Simulation summary

Si: silicon with 1 C and 2 In added, and 2 Si removed, structure 4bcfcd / PBEsol / energy from the start: -1.23 eV